Simulation summary

low-density a-InGaZnO4 model with ρ = 4.75 g·cm⁻³, In atom (bonded to 5 O; 2.78 Å from the defect) at an O vacancy holding two H (charge +2; as one H on metal and a hydroxyl; the missing O was bonded to 2 In, 1 Ga and 1 Zn; nearest metals Ga at 1.9 Å, In at 2.2 Å, In at 2.6 Å, Zn at 2.6 Å and Zn at 3.5 Å)
functional: r2SCAN
remark: such values missed their lab check, which had only other elements; a learned potential made the glass
QCC C_Q for In-115: 174 MHz
EFG asymmetry parameter η: 0.82